Computed values

| Formula | Space group | Case | Method | Remark | Isotropic hyperfine coupling constant of ¹⁷⁷Hf [MHz] | Dipolar ¹⁷⁷Hf hyperfine coupling constant T (A∥ = a_iso + 2T) [MHz] |
|---|---|---|---|---|---|---|
| monoclinic HfO2 | P21/c | Lu on Hf's site next to Nb on Hf's site, charge +1, spin 1/2, about C1 symmetry, nucleus: Hf with 7 O at 2.06 to 2.18 Å, 2.16 Å from the atom with the most spin | PBEsol on HSE06 geometries | the isotropic part lacks core polarization | -11.8 | -0.31 |